{"formula": "C2GaInLa2O2", "sg": "P3m1", "xc": "DFT (r2SCAN)", "formation energy from the elements [eV/atom]": -1.32}
{"formula": "ScTe4Tl2Y", "sg": "P2/m", "xc": "DFT (r2SCAN)", "bulk modulus K [GPa]": 35}
{"formula": "MgHg2Zn3Te6", "sg": "P3m1", "case": "-3.6% biaxial strain in the (10-10) plane", "xc": "DFT-PBEsol", "calculated minimum vertical band gap [eV]": 0.267}
{"formula": "AgAuIn4", "sg": "Ama2", "xc": "MACE-MPA-0 (machine-learned potential)", "remark": "doubtful: the cells may differ in a second way, such as a distortion that only some of them made, so their differences needn't come from the stated change", "total energy with respect to the P-6m2-ordered phase [meV per atom]": -14.75}